Calculated properties

Formula	Space group	Case	Functional	Remark	Result
Ta4MoVC6	C2/m	(100) surface, 9.3 Å film	r²SCAN	-	mean distance to the nearest neighbour 2.105 Å; distance between the film's outermost nuclei 8.096 Å; shortest distance between two atoms 1.971 Å
ScAsTe	P4/nmm	(100) surface, 7.8 Å film	r²SCAN	-	mean distance to the nearest neighbour 2.732 Å; distance between the film's outermost nuclei 7.219 Å; shortest distance between two atoms 2.560 Å
(010)-oriented PtSn4-type IrSn4 surface	-	film 17.2 angstroms in thickness	r²SCAN	-	mean distance to the nearest neighbour 2.743 Å; distance between the film's outermost nuclei 14.62 Å; shortest distance between two atoms 2.700 Å
HfNi7As2	I4/mmm	(100) surface, 7.4 Å film	r²SCAN	-	mean distance to the nearest neighbour 2.346 Å; distance between the film's outermost nuclei 6.100 Å; shortest distance between two atoms 2.260 Å
CoSeBr	C2/m	2D sheet, 4-layer-thick film	r²SCAN+rVV10	-	mean distance to the nearest neighbour 2.370 Å; height between the outermost atoms 20.48 Å; mean spacing of the layers 5.885 Å
(010)-oriented Cs2BaI4 surface	C2/m	film 5.1 angstroms in thickness	r²SCAN	-	mean distance to the nearest neighbour 3.469 Å; distance between the film's outermost nuclei 5.181 Å; shortest distance between two atoms 3.317 Å
(010)-oriented Y3Si surface	Pnma	film 9.0 angstroms in thickness	r²SCAN	-	mean distance to the nearest neighbour 2.904 Å; distance between the film's outermost nuclei 7.898 Å; shortest distance between two atoms 2.860 Å
(100)-oriented La2Sc2Ge2N surface	I4/mmm	film 8.7 angstroms in thickness	r²SCAN	-	mean distance to the nearest neighbour 2.508 Å; distance between the film's outermost nuclei 6.852 Å; shortest distance between two atoms 2.153 Å
Ti4GaC2S	P-6m2	(11-20) surface, 6.2 Å film	r²SCAN	-	mean distance to the nearest neighbour 2.164 Å; distance between the film's outermost nuclei 5.580 Å; shortest distance between two atoms 2.001 Å
(010)-oriented NaAlSe2 surface	C2/c	film 8.8 angstroms in thickness	HSE	-	mean distance to the nearest neighbour 2.544 Å; distance between the film's outermost nuclei 7.138 Å; shortest distance between two atoms 2.393 Å
TaW2Mo2	R-3m	(10-11) surface, 11.2 Å film	r²SCAN	-	mean distance to the nearest neighbour 2.633 Å; distance between the film's outermost nuclei 10.13 Å; shortest distance between two atoms 2.553 Å
(110)-oriented RuCoCu2 surface	P4/mmm	film 7.1 angstroms in thickness	GGA-PBEsol	-	mean distance to the nearest neighbour 2.417 Å; distance between the film's outermost nuclei 5.282 Å; shortest distance between two atoms 2.325 Å
In2Sn	C2/m	(001) surface, 6.5 Å film	r²SCAN	-	mean distance to the nearest neighbour 3.079 Å; distance between the film's outermost nuclei 4.704 Å; shortest distance between two atoms 3.061 Å
Sc3Zr2Co2	-	thin film exposing the (001) face, ~15 Å thick, indexed on the ordered crystal's axes, outermost Sc replaced by Lu	GGA-PBEsol	-	mean distance to the nearest neighbour 2.531 Å; height between the outermost atoms 13.81 Å; distance from a replaced site to the nearest atom of the rest of the film 2.541 Å
(010)-oriented ordered Mg0.2Cd0.4Zn0.4S surface	Cm	film 3.9 angstroms in thickness	HSE	-	mean distance to the nearest neighbour 2.312 Å; distance between the film's outermost nuclei 2.458 Å; shortest distance between two atoms 2.254 Å
(11-20)-oriented KIrF6 surface	R-3m	film 11.4 angstroms in thickness	HSE	-	mean distance to the nearest neighbour 1.997 Å; distance between the film's outermost nuclei 10.51 Å; shortest distance between two atoms 1.847 Å
(010)-oriented Co2PtNi4 surface	Imm2	film 7.0 angstroms in thickness	GGA-PBEsol	-	mean distance to the nearest neighbour 2.406 Å; distance between the film's outermost nuclei 5.352 Å; shortest distance between two atoms 2.335 Å
TiPt8	I4/mmm	(100) surface, 8.3 Å film	r²SCAN	-	mean distance to the nearest neighbour 2.691 Å; distance between the film's outermost nuclei 6.888 Å; shortest distance between two atoms 2.660 Å
(010)-oriented CoSn4 surface	Ccce	film 23.0 angstroms in thickness	GGA-PBEsol	-	mean distance to the nearest neighbour 2.646 Å; distance between the film's outermost nuclei 20.03 Å; shortest distance between two atoms 2.605 Å
CdIn2GeAs4	I-42m	(100) surface, 12.0 Å film	r²SCAN	-	mean distance to the nearest neighbour 2.525 Å; distance between the film's outermost nuclei 12.92 Å; shortest distance between two atoms 2.397 Å
(001)-oriented Co3PtNi2 surface	I41/amd	film 10.5 angstroms in thickness	GGA-PBEsol	-	mean distance to the nearest neighbour 2.458 Å; distance between the film's outermost nuclei 8.745 Å; shortest distance between two atoms 2.420 Å
Ba7Sr4Ca	-	thin film exposing the (10-10) face, ~12 Å thick, indexed on the ordered crystal's axes, outermost Ba replaced by Eu	GGA-PBEsol	doubtful: the cells may differ in a second way, such as a distortion that only some of them made, so their differences needn't come from the stated change	mean distance to the nearest neighbour 4.020 Å; height between the outermost atoms 8.847 Å; distance from a replaced site to the nearest atom of the rest of the film 3.923 Å
(10-11)-oriented Sr2CN2F2 surface	P-3m1	film 9.6 angstroms in thickness	HSE	-	mean distance to the nearest neighbour 1.930 Å; distance between the film's outermost nuclei 8.117 Å; shortest distance between two atoms 1.217 Å
Y2CoAg	P4/mmm	(110) surface, 4.7 Å film	GGA-PBEsol	-	mean distance to the nearest neighbour 2.588 Å; distance between the film's outermost nuclei 2.638 Å; shortest distance between two atoms 2.471 Å